{"compound": "HfZrO4", "space_group": "P-1", "system": "platinum replacing hafnium (Pt_Hf), chemically ordered alloy", "method": "G₀W₀@r2SCAN + r2SCAN relaxation energies", "remark": "spin-orbit coupling matters here, and is left out; less sure for a partly filled d or f shell; the host's gap may be too narrow; not converged with the cell's size; not checked against measurements", "(+1/0) defect level above the top of the valence band [eV]": 0.67, "(0/-2) defect level above the top of the valence band [eV]": 2.97, "(-2/-4) defect level above the top of the valence band [eV]": 4.78}
{"compound": "alpha-quartz SiO2", "system": "gallium-gallium pair (Ga_Si–Ga_Si), ground-state configuration in each charge state", "method": "DD-r2SCAN", "remark": "the pair may not be bound; not checked against measurements", "(-1/-2) defect level above the top of the valence band [eV]": 5.32, "pressure coefficient of the (-1/-2) transition level relative to the valence band maximum [meV/GPa]": -13, "pressure coefficient of the depth of the (-1/-2) charge transition level below the conduction band edge [meV/GPa]": 142}